{"compound": "orthorhombic BaMgAuZn2", "space_group": "Imm2", "method": "DFT-r2SCAN", "electric field gradient (EFG) V_zz at gold nuclei [×10²¹ V/m²]": -16.8, "electric field gradient asymmetry η at the gold nucleus": 0.86, "modulus of the gold nuclear quadrupole coupling e²Qq/h [MHz]": 222, "highest Au NQR frequency [MHz]": 124}